Calculated properties

| crystal | symmetry | case | functional | result |
|---|---|---|---|---|
| V<sub>2</sub>HfB<sub>6</sub> | P6/mmm, no. 191 | (10-10)-oriented surface, 13.7 Å film | mBEEF | vacuum work function 5.45 eV |
| ordered ZnSe<sub>0.5</sub>Te<sub>0.5</sub> | Cm, no. 8 | (010)-oriented surface, 6.2 Å film | DFT-LDA | E<sub>vac</sub> − E<sub>VBM</sub> 5.56 eV |
| Ga<sub>4</sub>In<sub>8</sub>Sb<sub>5</sub>P<sub>7</sub> | C2, no. 5 | - | PET-OMAD-S (machine-learned potential) | formation energy from the elements -0.14 eV per atom |
| NbTa<sub>3</sub>Hf<sub>3</sub>C<sub>7</sub> | I4mm, no. 107 | - | r2SCAN meta-GGA | D(E) averaged from about 0.4 eV below to about 0.4 eV above E<sub>F</sub> 0.254 states/eV per atom |
| Sn<sub>2</sub>Rh<sub>3</sub>Ca | P6mm, no. 183 | La<sub>Ca</sub> center, 1 in 6 | r2SCAN meta-GGA | substitution energy E<sub>sub</sub> -1.11 eV |
| Pt3Pd2Ga | C2/m | - | DFT (PBEsol) | formation energy from the elements -0.27 eV per atom |
| ZnCd<sub>5</sub>S<sub>5</sub>Te | Cm, no. 8 | Va<sub>S</sub><sup>×</sup> center (site 3 of 5), 36-atom cell | r2SCAN meta-GGA | calculated largest eigenvalue gap in the neighborhood of the Fermi level 1.335 eV; calculated HOMO-LUMO energy gap ΔE<sub>HL</sub> 1.335 eV |
| Y4ScSe7 | Cm | P substituting for Se (site 5 of 7), 1 in 21 | DFT (PBEsol) | D(E) averaged from about 0.4 eV below to about 0.4 eV above E<sub>F</sub> 0.176 states/eV per atom |